DFT results

crystal & space group & case & method & remark & formation energy [eV/atom] & experimental value \\
\hline
orthorhombic ordered Rb$_{0.6}$Na$_{0.4}$I & Immm, #71 & - & SevenNet-l3i5+D3(BJ) (machine-learned potential) & - & -1.6 & - \\
monoclinic AlGa$_3$N$_2$SbP & Cm, #8 & - & DFT-HSE06 & - & -0.1 & - \\
orthorhombic InTiHf$_3$ & Imm2, #44 & - & DFT-HSE06 & - & -0.1 & - \\
orthorhombic MoVP$_2$ & Pmm2, #25 & m/n superlattice, m = 3, n = 3 & DFT-HSE06 & doubtful: it includes the strain energy of another functional's geometry & -0.8 & - \\
GaAl3N2Sb2 & Cmm2 & - & DFT (LDA) & - & -0.5 & - \\
rhombohedral KLuO$_2$ & R$\bar{3}$m, #166 & - & DFT-r2SCAN & - & -2.8 & - \\
tetragonal CuV$_2$Si & P4/mmm, #123 & - & revTPSS & - & -0.3 & - \\
cubic VHf$_3$Co$_4$ & Im$\bar{3}$m, #229 & - & DFT-r2SCAN & - & -0.3 & - \\
monoclinic KBO$_2$ & C2/m, #12 & - & DFT-PBEsol & - & -2.3 & KBO2 (R-3c): formation enthalpy = -994.96 kJ/mol (298 K) \\
Mg4Cu4As3P & I4mm & - & DFT (LDA) & doubtful: it includes the strain energy of another functional's geometry & -0.4 & - \\
orthorhombic AlZr$_2$HfC$_4$ & Pmmm, #47 & - & DFT-PBEsol & - & -0.5 & - \\
monoclinic Rh$_2$Ba$_2$Si$_3$Ge$_3$ & C2, #5 & - & DFT-HSE06 & - & -0.6 & - \\
tetragonal NiZnYGe$_2$ & I$\bar{4}$m2, #119 & - & OFR2 & doubtful: it includes the strain energy of another functional's geometry & -0.6 & - \\
orthorhombic Bi$_2$CdBa$_2$ & Cmc2$_1$, #36 & - & DFT-HSE06 & - & -0.9 & - \\
LiNbOsGe & F-43m & - & DFT-PBEsol & - & -0.4 & - \\
hexagonal NbW$_3$C$_4$ & P$\bar{6}$m2, #187 & - & PET-OMat-S (machine-learned potential) & - & -0.2 & - \\
tetragonal Al$_4$PN$_2$Sb & P$\bar{4}$m2, #115 & - & r²SCAN+SOC & - & -0.6 & - \\
ScSe & P63/mmc & - & DFT-HSE06 & doubtful: it includes the strain energy of another functional's geometry & -1.8 & - \\
TaRhNiCu & I-4m2 & - & DFT-PBEsol & - & -0.4 & - \\
monoclinic In$_3$Se$_2$S$_2$ & C2/m, #12 & - & DFT-PBEsol & - & -0.5 & - \\
tetragonal SnAg$_2$Au & P4/mmm, #123 & - & DFT-r2SCAN & - & 0.0 & - \\
orthorhombic InAlPBi & P222$_1$, #17 & - & DFT (LDA) & - & -0.1 & - \\
Y4Hf3ZrSb4 & C2/m & - & r²SCAN+rVV10 & - & -0.9 & - \\
B2 GaCo & Pm$\bar{3}$m, #221 & - & optPBE-vdW & - & -0.2 & formation enthalpy = -71 kJ/mol (B2) \\